Simulation summary

compound, system, functional, remark, "change in energy of the proposed path's highest point on going from the clean to the covered surface, both measured from the gas [eV]"
the reaction Ni(CO)4* → Ni(CO)3* + CO* on Al/Ni-terminated NiAl(110) precovered with 2.1 C2H5 per nm², 0.94 nm² cell, r²SCAN+rVV10//rev-vdW-DF2, the same calculation in rev-vdW-DF2 missed its lab check on clean surfaces' barriers; the clean surface was searched harder than the layer; no saddle was found on the path; the clean surface's value is doubtful, -0.10